Calculated properties

At the PET-OMat-S+D3(BJ) (machine-learned potential) level, tetragonal Be₂Cd₃SSe₄ (space group I-4m2) (+3% equibiaxial strain in (001), other strain components zero) shows an energy relative to the unstrained structure of 15.06 meV atom⁻¹ and an average of the two in-plane principal stresses (tension taken as positive) of 3.351 GPa.
According to HSE06+BSE, monoclinic tetrabromomethane (space group C2/c) (pressure: 8 GPa) has a binding energy of the lowest zero-momentum exciton of 0.779 eV and a real part of the complex refractive index at 589 nm with excitonic effects of 2.331. Measurements on CBr4 (monoclinic, C2/c) at ambient pressure find a refractive index of 1.713 (at 589 nm, middle principal value).
According to PBEsol, tetragonal NiZrGeAs (space group P4/nmm) has a volume of 15.7 Å3/atom.
At the PBEsol level, HfTa2VC3 (space group R3m) shows a volume of 11.9 Å3/atom.
At the PBEsol level, monoclinic zirconium oxide (space group C2/m) shows an energy relative to the P3121 phase of -285.5 meV atom⁻¹.
According to rVV10, orthorhombic CuOF (space group Pna2₁) (remark: doubtful) has a volume of 11.9 Å3/atom.
At the r2SCAN+D3(BJ) level, triclinic C₁₆H₄Cl₄N₄ (space group P-1) ((001) biaxial strain, ε = +0.5%) shows an energy relative to the unstrained structure of 0.037 meV atom⁻¹ and an average of the two in-plane principal stresses (tension taken as positive) of 0.107 GPa.
According to MACE-MPA-0 (machine-learned potential), Ti2Ni2Zn3 (space group C2/m) has an E_form of -0.29 eV atom⁻¹.
According to r2SCAN+D3(BJ), rhombohedral Ti₃PtS₈ (space group R-3m) (pressure: 1.5 GPa) has an a-axis length of 6.747 Å, a c of 17.21 Å, a density of 4.371 g cm⁻³, an average nearest-neighbor distance ⟨dNN⟩ of 2.400 Å, a shortest Pt–X distance (X in the first shell) of 2.400 Å and a longest Pt–neighbour distance in the first coordination sphere of 2.400 Å.
At the PBEsol level, tetragonal Mg₂Hg₃Te₅ (space group I-4m2) ((001) biaxial strain, ε = +1.6%) (remark: doubtful: the gap is so narrow that the bands may be inverted) shows an average electron effective mass of 0.03 m₀.
According to mBEEF, γ-MnS (space group P63mc) (at 1 GPa) (remark: not the ground state) has a net magnetic moment μ of 2.50 Bohr magnetons per atom.
According to PBEsol, tetragonal FeIrPt₆ (space group I4/mmm) has a near-Fermi-level density of states (DOS, window half-width ≈ 0.2 eV) of 0.899 states/eV per atom, an electron spin polarization in an energy window around EF of 9.02 %, a largest single-site spin moment (m_max) of 3.130 Bohr magnetons, an E_MCA (positive: easy axis, negative: easy plane) of -0.383 meV atom⁻¹ and a MCA energy density (+ easy axis, − easy plane) of -4.226 MJ/m³.
According to MACE-MPA-0 (machine-learned potential), cubic CoPtPdCu (space group F-43m) has a lowest ω_opt(Γ) (< 0 if imaginary) of 119.8 cm⁻¹.
According to HSE06, tetragonal FeCo₂PtN (space group P4/mmm) ((001) biaxial strain, ε = +2%) has a calculated band gap of 0.00 eV.
At the r²SCAN level, monoclinic HfZrTi₂O₈ (space group Cm) ((001) biaxial strain, ε = -1.6%) shows an average electron effective mass of 0.93 m₀.
According to HSEsol, antiperovskite Sc3InN (space group Pm-3m) (at 3 GPa) has a near-Fermi-level density of states (DOS, window half-width ≈ 0.2 eV) of 0.370 states/eV per atom.